Computed values

At the r2SCAN+D3(BJ) level, orthorhombic copper germanate (remark: not the ground state; doubtful) shows a minimum optical phonon frequency ω_min at the Γ point (imaginary modes negative) of 54.94 cm⁻¹.
At the PBEsol level, orthorhombic Cu₂AuAgSr₂Si₄ [C222, orthorhombic] shows a minimum optical phonon frequency ω_min at the Γ point (imaginary modes negative) of 59.49 cm⁻¹.